{"compound": "C14H21NO2S", "space_group": "P1, #1", "method": "r2SCAN+rVV10", "electron occupation of the 2p subshell per nitrogen atom": 3.9, "VBM-referenced center of mass of the occupied N 2p partial DOS [eV]": -4.39, "electron occupation of the 3p subshell per sulfur atom": 1.5, "VBM-referenced center of mass of the occupied S 3p partial DOS [eV]": -6.90}
{"compound": "C13H13ClN4O7", "space_group": "P-1", "method": "r2SCAN+rVV10", "electron occupation of the 2p subshell per carbon atom": 2.7, "VBM-referenced center of mass of the occupied C 2p partial DOS [eV]": -5.14, "electron occupation of the 1s subshell per hydrogen atom": 0.6, "VBM-referenced center of mass of the occupied H 1s partial DOS [eV]": -6.36, "electron occupation of the 2p subshell per oxygen atom": 4.6, "VBM-referenced center of mass of the occupied O 2p partial DOS [eV]": -3.46}
{"compound": "Ta4AlC2P", "space_group": "P-6m2", "method": "r2SCAN", "electron occupation of the 5d subshell per tantalum atom": 4.0, "band center ε_5d − EF of occupied Ta states [eV]": -3.97, "electron occupation of the 3p subshell per aluminum atom": 2.2, "band center ε_3p − EF of occupied Al states [eV]": -3.42, "electron occupation of the 2p subshell per carbon atom": 3.3, "band center ε_2p − EF of occupied C states [eV]": -5.38}
{"compound": "LaPt2Zn", "space_group": "Pmmn, #59", "method": "r2SCAN", "electron occupation of the 5d subshell per lanthanum atom": 2.1, "band center ε_5d − EF of occupied La states [eV]": -2.91, "electron occupation of the 4f subshell per lanthanum atom": 0.2, "band center ε_4f − EF of occupied La states [eV]": -2.35, "electron occupation of the 5d subshell per platinum atom": 9.1, "band center ε_5d − EF of occupied Pt states [eV]": -3.21}
{"compound": "Y6RhTe2", "space_group": "Pnma, #62", "method": "r2SCAN+rVV10", "electron occupation of the 4d subshell per yttrium atom": 2.1, "band center ε_4d − EF of occupied Y states [eV]": -1.69, "electron occupation of the 4d subshell per rhodium atom": 8.4, "band center ε_4d − EF of occupied Rh states [eV]": -2.53, "electron occupation of the 5s subshell per tellurium atom": 1.6, "band center ε_5s − EF of occupied Te states [eV]": -12.41}
{"compound": "tetragonal garnet CaGeO3", "method": "r2SCAN", "electron occupation of the 4s subshell per germanium atom": 0.6, "VBM-referenced center of mass of the occupied Ge 4s partial DOS [eV]": -7.12, "electron occupation of the 4p subshell per germanium atom": 1.0, "VBM-referenced center of mass of the occupied Ge 4p partial DOS [eV]": -3.98, "electron occupation of the 2p subshell per oxygen atom": 5.1, "VBM-referenced center of mass of the occupied O 2p partial DOS [eV]": -2.05}
{"compound": "Sr3PtIn3Ge2", "space_group": "P-62m, #189", "method": "r2SCAN", "electron occupation of the 5d subshell per platinum atom": 9.1, "band center ε_5d − EF of occupied Pt states [eV]": -2.84, "electron occupation of the 5s subshell per indium atom": 1.3, "band center ε_5s − EF of occupied In states [eV]": -5.48, "electron occupation of the 5p subshell per indium atom": 2.3, "band center ε_5p − EF of occupied In states [eV]": -2.66}
{"compound": "Pd12SnBi3", "space_group": "P4/mmm, #123", "method": "r2SCAN", "electron occupation of the 6s subshell per bismuth atom": 1.7, "band center ε_6s − EF of occupied Bi states [eV]": -11.54, "electron occupation of the 6p subshell per bismuth atom": 3.0, "band center ε_6p − EF of occupied Bi states [eV]": -4.73}